{"formula": "MnSe", "sg": "P-3m1", "case": "+2% biaxial strain in the (0001) plane, other dimensions held", "xc": "HSE06", "computed band gap [eV]": 2.73, "measured": "unstrained MnSe (NaCl type, Fm-3m): band gap 2.5 eV"}
{"formula": "Ti3MoCoAl5", "sg": "P4mm", "xc": "r²SCAN", "volume [Å³/atom]": 14.9}
{"formula": "WMo2S4Se2", "sg": "P-6m2", "xc": "HSE06+D3(BJ)", "computed smallest direct gap [eV]": 1.105}
{"formula": "triclinic NaAgI6", "sg": "P-1", "xc": "r²SCAN", "bulk modulus [GPa]": 7}